According to r²SCAN, HfZrIn (I4mm) has an electric field gradient Vzz at Hf of 8.89 ×10²¹ V/m², an asymmetry parameter of the electric field gradient at Hf of 0.00, a Hf quadrupolar coupling constant CQ (absolute value) of 724 MHz, a highest pure quadrupole resonance frequency of hafnium of 155 MHz, an electric field gradient Vzz at Zr of 3.32 ×10²¹ V/m² and an asymmetry parameter of the electric field gradient at Zr of 0.00.